DFT results

## near-interface H interstitial at Al2O3 on Al0.25Ga0.75N(0001), 4.6 Å into the amorphous Al2O3 from interface 2, the N face, (000-1), of Al0.25Ga0.75N against Al2O3, bonded to 1 O at charge +1, bonded to 1 Al at charge -1
HSE06 hybrid DFT results
remark: one site in one model; a metastable level; this method missed its lab check
0/-1 CTL relative to the Al0.25Ga0.75N VBM: 1.44 eV
energy from the 0/-1 defect transition level up to the Al0.25Ga0.75N CBM: 2.27 eV
Fermi level above the amorphous Al2O3 VBM at which charge states 0 and -1 have equal formation energy: 2.11 eV
E_CBM(a-Al2O3) − ε(0/-1): 3.33 eV